First-principles data

With DFT-HSE06, we obtain for NaSbN2 [I-42d] a calculated band gap Eg of 2.53 eV. With DFT-r2SCAN, we obtain for Sr2RuIO6 [R-3] a maximum local magnetic moment of 1.38 μ_B, a μ_0M_s of 0.00 T and an energy advantage of parallel spin alignment over the best alternative arrangement of -69 meV per magnetic atom. Calculations on MnNbMo6S16 [P-6m2] with DFT-r2SCAN yield an incompressibility of 42 GPa. With r²SCAN+rVV10, we obtain for Ru2P2Se [P-3m1] a formation enthalpy of -0.35 eV atom⁻¹. Calculations on the (110) surface of Hf2MnCo [P4/mmm] with DFT-r2SCAN yield an E_vac − EF of 4.05 eV. With DFT-r2SCAN, we obtain for MgV6O15 [Cm] a formation enthalpy of -2.56 eV atom⁻¹. With DFT-r2SCAN, we obtain for Rh4SbTe3 [Cmcm] a G of 45 GPa and a Young's modulus (Y) of 122 GPa. Calculations on MoGa2B [P-1] with DFT-r2SCAN yield a mass density of 7.04 g/cm^3, a ΔE vs. competing phases of 63 meV per atom, a cohesive energy of 4.59 eV atom⁻¹ and a total DOS at the Fermi energy of 0.33 per eV per atom. Calculations on a (001)-oriented V5Te4 surface [C2/m] with r²SCAN+rVV10 yield a γ_surf of 0.52 J m⁻². Calculations on RuNF2 [P2/m] with r²SCAN+rVV10 yield a formation enthalpy of -1.26 eV atom⁻¹. Calculations on ReSi18(NH)9(NH2)N20 [P1] with DFT-HSE06 yield a calculated band gap Eg of 2.78 eV. With r²SCAN+rVV10, we obtain for YSnVS5 [P21] a mass density of 3.94 g/cm^3, a ΔE vs. competing phases of 94 meV per atom and a cohesive energy of 4.77 eV atom⁻¹. Calculations on the (11-2) surface of CeSm2Ru2 [C2/c] with DFT-r2SCAN yield a γ_surf of 1.11 J m⁻². Calculations on a (210)-oriented half-Heusler CoMnTe surface with DFT-r2SCAN yield a γ_surf of 1.20 J m⁻². Calculations on SrAl2Sb2O7 [R32] with diffusion Monte Carlo on cohesion (with LDA's fixed nodes) yield an E_coh (DMC) of 5.38 eV atom⁻¹. With DFT-r2SCAN, we obtain for ScTaON2 [C2/m] a formation enthalpy of -2.07 eV atom⁻¹.